{"formula": "gamma-InSe", "sg": "R3m, #160", "case": "nickel at an interstitial site", "xc": "HSE06", "nearest-neighbour distance d_NN of Ni (neighbour: Se), charge +1 [angstrom]": 2.47}
{"formula": "amorphous GaZnO_x (Ga/Zn = 5/1)", "case": "Ga atom (bonded to 4 O; 2.62 Å from the defect) at interstitial H (charge -1; as H on metal; nearest metals Ga at 1.5 Å, Ga at 2.4 Å, Ga at 2.6 Å, Ga at 3.0 Å and Ga at 3.1 Å)", "xc": "HSE06 on r2SCAN geometries", "remark": "such values missed their lab check; a learned potential made the glass; usually not the lowest form at this charge", "⁷¹Ga quadrupole coupling C_Q (eQV_zz/h) [MHz]": 11.3}
{"formula": "Ni2Al3", "sg": "P-3m1", "case": "S migration by the interstitial mechanism, at rest S takes a site of Ni and pushes that atom out, in the fastest direction, within the (001) plane", "xc": "RPBE + harmonic transition-state theory on rescaled r2SCAN geometries and vibrations", "remark": "not checked against measurements; the lowest interstitial has a host atom off its site, which may take a high barrier to reach; in the undisturbed crystal it would dissolve less, bind to vacancies more strongly and perhaps move faster; one saddle of the network is mostly a move of host atoms, with an assumed prefactor; reaching this path from the most stable site may cost more", "log10 of the diffusion coefficient in m²/s at 100 °C": -17.6, "log10 of the diffusion coefficient in m²/s at 400 °C": -12.6, "log10 of the diffusion coefficient in m²/s at 800 °C": -10.3, "apparent activation energy of the diffusion coefficient at 400 °C [eV]": 0.82, "log10 D_0 (D_0 in m²/s, T = 400 °C)": -6.4}
{"formula": "HfZrO4", "sg": "Pc", "case": "Si on Hf's site next to Si on Hf's site, polar orthorhombic phase, Hf and Zr in alternate (001) planes, charge -1, spin 1/2, about C1 symmetry, nucleus: Si with 5 O at 1.71 to 1.83 Å, part of the defect, 6.45 Å from the atom with the most spin", "xc": "HSE06", "remark": "this charge is never the stable one; the isotropic part lacks core polarization", "²⁹Si isotropic hyperfine coupling constant [MHz]": -0.02, "anisotropic ²⁹Si hyperfine constant b (A∥ = a + 2b) [MHz]": -0.12}
{"formula": "reaction Zr(N(CH3)2)3Cp(g) + Si2Cl6(g) + 4 H2(g) → ZrSi2(s) + 3 CH3NCH2(g) + 5/2 C2H4(g) + 6 HCl(g)", "xc": "r2SCAN+rVV10//rev-vdW-DF2", "remark": "this method missed its lab check, putting depositions too far uphill", "reaction energy (electronic) [eV]": 9.08, "free energy change of the reaction at 200 °C, 1 bar of each gas [eV]": 4.63, "free energy change of the reaction at 300 °C, 1 bar of each gas [eV]": 3.75, "free energy change of the reaction at 400 °C, 1 bar of each gas [eV]": 2.88}
{"formula": "CF4 adsorbed on GaN(0001), with OH on three in four of the top Ga atoms and H2O on the rest", "case": "coverage 0.95 per nm², intact", "xc": "r2SCAN+rVV10", "remark": "not checked against measurements; the slab has an unscreened polarization field; the surface is metastable, as it has a lower form", "ΔE_ads (negative means binding) [eV]": -0.23}
{"formula": "orthorhombic Ni₂Si", "sg": "Pnma, #62", "case": "B trapped at a vacancy of Si", "xc": "PBEsol on rescaled r2SCAN geometries", "remark": "not checked against measurements", "log₁₀ c_v for 50% B trapping at 100 °C (c_v in vacancies per host atom)": -42.2, "log₁₀ c_v for 50% B trapping at 400 °C (c_v in vacancies per host atom)": -23.7, "log₁₀ c_v for 50% B trapping at 800 °C (c_v in vacancies per host atom)": -15.2}
{"formula": "unsupported (110) nanosheet of 4 cation layers taken from the Pbcn polymorph of TiO₂ (isostructural with α-PbO₂)", "case": "indexed on a 4.5 × 5.5 × 4.9 Å cell, with 3 H2O taken up on each face per 35 Å² cell", "xc": "r2SCAN+rVV10", "remark": "not checked against measurements; some molecules are loosely bound and turn easily; sensitive to the arrangement of H", "mean cation–O bond length for 3-coordinate O on the higher-vacuum-level side [angstrom]": 1.97, "average Bader charge of O bonded to 3 cations at the surface with the higher vacuum level [e]": -1.18, "average cation–OH bond length for OH coordinated to 1 cation on the higher-vacuum-level face [angstrom]": 1.87, "mean Bader charge on OH coordinated to 1 cation on the higher-vacuum-level side [e]": -0.57, "average bond length of 2-fold cation-coordinated OH at the termination with the higher vacuum level [angstrom]": 2.00, "mean Bader charge on OH coordinated to 2 cations on the higher-vacuum-level side [e]": -0.61}
{"formula": "a-InGaZnO₄ at a low density of 4.75 g/cm³", "case": "In atom (neighbours O at 2.10, 2.13, 2.16, 2.25 and 2.39 Å; nearest metal Zn at 3.19 Å; 3.67 Å from the defect) at an O vacancy (charge +1; the missing O was bonded to 1 In, 1 Ga and 2 Zn; nearest metals Ga at 2.0 Å, In at 2.1 Å, Zn at 2.7 Å, Zn at 2.8 Å and In at 3.3 Å)", "xc": "LAK on r2SCAN geometries", "remark": "a learned potential made the glass; this form is never the stable one in HSE06", "s-orbital spin population in the atom's PAW sphere [electrons]": 0.025, "p-orbital spin population in the atom's PAW sphere [electrons]": 0.021, "d-orbital spin population in the atom's PAW sphere [electrons]": 0.009}
{"formula": "cubic GaAs", "sg": "F4̄3m, #216", "case": "As vacancy at the As core of the perfect 60° dislocation, Burgers vector 1/2⟨110⟩, line along ⟨110⟩, glide plane (111), core structure: glide set, with a 5/7 ring and a single period, one defect per 16.0 Å of line", "xc": "HSE06 on r2SCAN geometries", "remark": "the same calculation in r2SCAN missed its lab check in Si; includes the potential of a charged line, which depends on the cell", "segregation energy from the bulk (charge state +1) to the dislocation core (charge state -1), Fermi level at mid-gap, sign chosen so that positive means attraction [eV]": 2.56, "defect–dislocation binding energy for q = +1, positive for attraction [eV]": 2.37, "defect–dislocation binding energy for q = -1, positive for attraction [eV]": 2.79}
{"formula": "a-In–Ga–Zn–O with cation ratio In:Ga:Zn = 3:1:1", "case": "O atom (bonded to 1 In, 1 Ga and 1 Zn at 1.87 to 2.03 Å), defect-free, quenched sample 8", "xc": "r2SCAN with semicore states", "remark": "such values missed their lab check; a learned potential made the glass", "C_Q(¹⁷O) [MHz]": 4.69}
{"formula": "layered hexagonal (held flat) AlN with Be on 16.7% of the cation sites and Si on 16.7% of the cation sites", "case": "stress-free, one quasi-random Al32Be8Si8N48 cell", "xc": "r2SCAN+rVV10", "cell volume normalised by the number of cation sites [Å³]": 18.46, "ratio of the c to the a lattice parameter": 1.298}
{"formula": "Zn at the Σ3 (111)[1-10] symmetric tilt grain boundary (coherent twin) in fcc Rh", "case": "substituting for Rh, 3.2 solute atoms per nm²", "xc": "LAK + Landauer transport", "remark": "the same calculation in r2SCAN missed its lab check on pure metals' clean boundaries; may not be converged", "solute contribution to the specific grain boundary resistance [fΩ m²]": 0.185, "RA product [fΩ m²]": 0.252, "electron reflection coefficient R (mean) [%]": 36.1, "Landauer conductance per unit cross-sectional area [×10¹⁵ S/m²]": 1.430}
{"formula": "SiH(NMe2)3 adsorbed on hydroxylated wurtzite ZnO(0001), with 5.6 bridging OH per nm²", "case": "coverage 0.92 per nm², intact", "xc": "r2SCAN+rVV10", "remark": "the slab has an unscreened polarization field; a bond of the surface opens", "Bader net charge on the adsorbed molecule or its fragments [e]": 0.19, "VL shift upon adsorption [eV]": 0.73}
{"formula": "cubic CaF₂", "sg": "Fm3̄m, #225", "case": "nickel hopping between interstitial positions, path: the lowest for long-range travel, charge 0", "xc": "r²SCAN", "remark": "a doubtful electronic state; not checked against measurements", "migration barrier at a hydrostatic volumetric strain of -1.5% [eV]": 0.526, "migration barrier at a hydrostatic volumetric strain of +1.5% [eV]": 0.679, "migration energy at -1% strain under uniaxial stress along [110], most favorable orientation [eV]": 0.629, "migration energy at +1% strain under uniaxial stress along [110], most favorable orientation [eV]": 0.666}
{"formula": "bilayer of a-Al₂O₃ on top of a-InGaZnO₄", "case": "O atom (bonded to 3 Al at 1.77 to 1.95 Å; 2.9 Å from the defect's centre; 2.7 Å into the amorphous Al2O3 from the interface) at an O vacancy with added S (charge 0; 5.3 Å into the amorphous Al2O3 from the interface) in a stack", "xc": "HSE06 ΔSCF", "remark": "atoms' shifts narrowly missed their lab check; one small model of the interface", "O 1s binding energy shift relative to the average inside the defect-free amorphous Al₂O₃ [eV]": -0.39}